At the r²SCAN+rVV10 level, the etch step (*Si)(*SiH)2SiH + NH3(g) → (*Si)(*SiH)SiH(NH2) + *SiH2 (NH3 breaking the Si-Si chain bond) on Si(110), with one H on each top Si atom (1.25 nm² cell) (remark: not checked against measurements) shows a ΔE_ads prior to reaction (< 0 when bound) of -0.16 eV and a reaction energy from separated reactants to product of 0.61 eV.
At the r²SCAN+rVV10 level, the reaction O-H* + AlMe2(OiPr) → O-AlMe(OiPr)* + CH4 (first ligand exchange) on OH-terminated amorphous SiO2 (4.1 OH/nm²) (surface supercell of 1.45 nm²) (remark: not checked against measurements; one patch of a glass that a learned potential made; the reference surface relaxed to a lower form) shows an adsorption energy of the reactant before it reacts (negative values mean binding) of -1.82 eV, a ΔE_rxn from the separated reactants to the separated products of -3.20 eV and a reaction energy from separated reactants to adsorbed products, before desorption of -2.42 eV.